Calculations on CoCl₂ + CH₃OH → CoH(CH₃O)Cl₂ (gas phase, oxidative addition) with transition-state theory with Eckart tunneling on r2SCAN-D4//ωB97X-D3(BJ) (remark: the same calculation in ωB97M-V missed its lab check on rates; needs a change of spin, so may be far slower; may be far slower at low pressure; a path in another spin may be far faster) yield a log10 of the high-pressure-limit rate constant (cm³ molecule⁻¹ s⁻¹) at 100 °C for the doublet pathway of -35.2, a log10 of the high-pressure-limit rate constant (cm³ molecule⁻¹ s⁻¹) at 200 °C for the doublet pathway of -30.6, a log10 of the high-pressure-limit rate constant (cm³ molecule⁻¹ s⁻¹) at 300 °C for the doublet pathway of -27.5 and a log10 of the high-pressure-limit rate constant (cm³ molecule⁻¹ s⁻¹) at 400 °C for the doublet pathway of -25.3.

With transition-state theory with Eckart tunneling on PBE0-D3(BJ)//ωB97X-D3(BJ), we obtain for the gas-phase ligand exchange IrCl(CO)3 + Si2H6 → IrH(CO)3 + SiH3SiH2Cl (remark: not checked against measurements) a log10(k∞/cm³ molecule⁻¹ s⁻¹) at 100 °C of -19.2, a log10(k∞/cm³ molecule⁻¹ s⁻¹) at 200 °C of -18.4, a log10(k∞/cm³ molecule⁻¹ s⁻¹) at 300 °C of -17.8 and a log10(k∞/cm³ molecule⁻¹ s⁻¹) at 400 °C of -17.3.

Calculations on the protolytic cleavage of a ligand from NbBr₅ by CH₃CH(CH₃)OH yielding Nb(CH₃CH(CH₃)O)Br₄ and HBr in the gas phase with transition-state theory with Eckart tunneling on r2SCAN-D4//ωB97X-D3(BJ) (remark: the same calculation in ωB97M-V missed its lab check on rates; overstated, as the saddle lies below the reactants) yield a log10(k∞/cm³ molecule⁻¹ s⁻¹) at 100 °C of -13.4, a log10(k∞/cm³ molecule⁻¹ s⁻¹) at 200 °C of -13.9, a log10(k∞/cm³ molecule⁻¹ s⁻¹) at 300 °C of -14.2 and a log10(k∞/cm³ molecule⁻¹ s⁻¹) at 400 °C of -14.4.

With transition-state theory with Eckart tunneling on r2SCAN-D4//ωB97X-D3(BJ), we obtain for the gas-phase proton-transfer reaction GaH(C₂H₅)₂ + H₂ → GaH₂(C₂H₅) + C₂H₆ (remark: the same calculation in ωB97M-V missed its lab check on rates) a log10(k∞/cm³ molecule⁻¹ s⁻¹) at 100 °C of -26.7, a log10(k∞/cm³ molecule⁻¹ s⁻¹) at 200 °C of -23.8, a log10(k∞/cm³ molecule⁻¹ s⁻¹) at 300 °C of -21.9 and a log10(k∞/cm³ molecule⁻¹ s⁻¹) at 400 °C of -20.4.

Calculations on the gas-phase reaction HfCpCl3 + cyclo[OSiH2OSiH2OSiH2OSiH2] → Hf(OSiH2OSiH2OSiH2OSiH2(cyclo[CHCHCHCHCH]))Cl3 (second reactant: a molecular model of a siloxane ring of four Si; surface modeled: silica) with transition-state theory with Eckart tunneling on PBE0-D3(BJ)//ωB97X-D3(BJ) (remark: not checked against measurements; another of the model's groups binds in the highest saddle, which may lie too low) yield a log10(k∞/cm³ molecule⁻¹ s⁻¹) at 100 °C of -39.1, a log10(k∞/cm³ molecule⁻¹ s⁻¹) at 200 °C of -34.4, a log10(k∞/cm³ molecule⁻¹ s⁻¹) at 300 °C of -31.3 and a log10(k∞/cm³ molecule⁻¹ s⁻¹) at 400 °C of -29.1.

With transition-state theory with Eckart tunneling on ωB97M-V//ωB97X-D3(BJ), we obtain for the gas-phase protolysis SiF2(CH3)2 + HF → SiF3CH3 + CH4 (remark: this method missed its lab check on rates) a log10(k∞/cm³ molecule⁻¹ s⁻¹) at 100 °C of -31.9, a log10(k∞/cm³ molecule⁻¹ s⁻¹) at 200 °C of -28.0, a log10(k∞/cm³ molecule⁻¹ s⁻¹) at 300 °C of -25.4 and a log10(k∞/cm³ molecule⁻¹ s⁻¹) at 400 °C of -23.6.

Calculations on the gas-phase oxygen transfer NbHCp2 + N2O → NbH(O)Cp2 + N2 with transition-state theory with Eckart tunneling on r2SCAN-D4//ωB97X-D3(BJ) (remark: the same calculation in ωB97M-V missed its lab check on rates; needs a change of spin, so may be far slower; a far lower saddle may exist; overstated, as the saddle lies below the reactants) yield a log10 of the singlet-channel high-pressure limiting rate coefficient in cm³ molecule⁻¹ s⁻¹ at 100 °C of -9.4, a log10 of the singlet-channel high-pressure limiting rate coefficient in cm³ molecule⁻¹ s⁻¹ at 200 °C of -9.4, a log10 of the singlet-channel high-pressure limiting rate coefficient in cm³ molecule⁻¹ s⁻¹ at 300 °C of -9.4 and a log10 of the singlet-channel high-pressure limiting rate coefficient in cm³ molecule⁻¹ s⁻¹ at 400 °C of -9.4.

With transition-state theory with Eckart tunneling on PBE0-D3(BJ)//ωB97X-D3(BJ), we obtain for PtCl₂(CO) + SiHCl₃ → PtH(SiCl₃)Cl₂(CO) (gas phase, oxidative addition) (remark: the same calculation in ωB97M-V missed its lab check on rates; overstated, as the saddle lies below the reactants; may be far slower at low pressure; another path may be far faster) a log10(k∞/cm³ molecule⁻¹ s⁻¹) at 100 °C of -11.3, a log10(k∞/cm³ molecule⁻¹ s⁻¹) at 200 °C of -12.2, a log10(k∞/cm³ molecule⁻¹ s⁻¹) at 300 °C of -12.8 and a log10(k∞/cm³ molecule⁻¹ s⁻¹) at 400 °C of -13.2.

Calculations on the gas-phase abstraction Ti(CH3CH(CH3)O)4 + CH3 → Ti(CH3CH(CH2)O)(CH3CH(CH3)O)3 + CH4 with transition-state theory with Eckart tunneling on ωB97M-V//ωB97X-D3(BJ) (remark: not checked against measurements) yield a log10(k∞/cm³ molecule⁻¹ s⁻¹) at 100 °C of -20.1, a log10(k∞/cm³ molecule⁻¹ s⁻¹) at 200 °C of -18.9, a log10(k∞/cm³ molecule⁻¹ s⁻¹) at 300 °C of -18.0 and a log10(k∞/cm³ molecule⁻¹ s⁻¹) at 400 °C of -17.3.

Calculations on the gas-phase ligand exchange HfF4 + SiCl(CH3)3 → HfClF3 + SiF(CH3)3 with transition-state theory with Eckart tunneling on r2SCAN-D4//ωB97X-D3(BJ) (remark: not checked against measurements) yield a log10(k∞/cm³ molecule⁻¹ s⁻¹) at 100 °C of -18.9, a log10(k∞/cm³ molecule⁻¹ s⁻¹) at 200 °C of -17.9, a log10(k∞/cm³ molecule⁻¹ s⁻¹) at 300 °C of -17.3 and a log10(k∞/cm³ molecule⁻¹ s⁻¹) at 400 °C of -16.8.

With transition-state theory with Eckart tunneling on r2SCAN-D4//ωB97X-D3(BJ), we obtain for the ligand-exchange pathway from Rh(CH₂CHCH₂)₃ + Zn(C₂H₅)₂ to Rh(CH₂CHCH₂)₂(C₂H₅) + Zn(CH₂CHCH₂)(C₂H₅) in the gas phase (remark: not checked against measurements; part of the path wasn't followed, so the barrier may be higher; a lower saddle may exist) a log10(k∞/cm³ molecule⁻¹ s⁻¹) at 100 °C of -21.7, a log10(k∞/cm³ molecule⁻¹ s⁻¹) at 200 °C of -20.7, a log10(k∞/cm³ molecule⁻¹ s⁻¹) at 300 °C of -19.9 and a log10(k∞/cm³ molecule⁻¹ s⁻¹) at 400 °C of -19.4.

Calculations on the gas-phase abstraction Co(N,N,N',N'-tetramethylethylenediamine)Cl₂ + NH₂ → Co(CH₃N(CH₂)CH₂CH₂N(CH₃)CH₃)Cl₂ + NH₃ (tmeda: tetramethylethylenediamine) with transition-state theory with Eckart tunneling on r2SCAN-D4//ωB97X-D3(BJ) (remark: not checked against measurements) yield a log10(k∞/cm³ molecule⁻¹ s⁻¹) at 100 °C of -15.8, a log10(k∞/cm³ molecule⁻¹ s⁻¹) at 200 °C of -15.7, a log10(k∞/cm³ molecule⁻¹ s⁻¹) at 300 °C of -15.6 and a log10(k∞/cm³ molecule⁻¹ s⁻¹) at 400 °C of -15.5.

Calculations on the gas-phase proton-transfer reaction ReF₆ + HCl → ReClF₅ + HF with transition-state theory with Eckart tunneling on ωB97M-V//ωB97X-D3(BJ) (remark: this method missed its lab check on rates; strong spin-orbit coupling is left out) yield a log10(k∞/cm³ molecule⁻¹ s⁻¹) at 100 °C of -27.2, a log10(k∞/cm³ molecule⁻¹ s⁻¹) at 200 °C of -24.3, a log10(k∞/cm³ molecule⁻¹ s⁻¹) at 300 °C of -22.3 and a log10(k∞/cm³ molecule⁻¹ s⁻¹) at 400 °C of -20.9.

With transition-state theory with Eckart tunneling on PBE0-D3(BJ)//ωB97X-D3(BJ), we obtain for the gas-phase protolysis MoH2(EtCp)2 + N2H4 → MoH(NH2NH)(EtCp)2 + H2 (remark: the same calculation in ωB97M-V missed its lab check on rates) a log10(k∞/cm³ molecule⁻¹ s⁻¹) at 100 °C of -48.5, a log10(k∞/cm³ molecule⁻¹ s⁻¹) at 200 °C of -41.5, a log10(k∞/cm³ molecule⁻¹ s⁻¹) at 300 °C of -36.8 and a log10(k∞/cm³ molecule⁻¹ s⁻¹) at 400 °C of -33.5.

With transition-state theory with Eckart tunneling on ωB97M-V//ωB97X-D3(BJ) (ωB97X-V for some structures), we obtain for the abstraction reaction W(CH₃)₆ + O → W(CH₂)(CH₃)₅ + OH in the gas phase (remark: not checked against measurements) a log10(k∞/cm³ molecule⁻¹ s⁻¹) at 100 °C of -12.1, a log10(k∞/cm³ molecule⁻¹ s⁻¹) at 200 °C of -12.0, a log10(k∞/cm³ molecule⁻¹ s⁻¹) at 300 °C of -11.9 and a log10(k∞/cm³ molecule⁻¹ s⁻¹) at 400 °C of -11.8.

Calculations on the gas-phase ligand exchange MoHCp(CO)3 + Zn(C2H5)2 → Mo(C2H5)Cp(CO)3 + ZnH(C2H5) with transition-state theory with Eckart tunneling on r2SCAN-D4//ωB97X-D3(BJ) (remark: not checked against measurements; a lower saddle may exist) yield a log10(k∞/cm³ molecule⁻¹ s⁻¹) at 100 °C of -39.4, a log10(k∞/cm³ molecule⁻¹ s⁻¹) at 200 °C of -34.4, a log10(k∞/cm³ molecule⁻¹ s⁻¹) at 300 °C of -31.2 and a log10(k∞/cm³ molecule⁻¹ s⁻¹) at 400 °C of -28.9.